DFT results

AuLa2Pt2 (P4/mbm)
functional: DFT (r2SCAN)
density of states within about 0.4 eV of the Fermi level: 0.537 states/eV per atom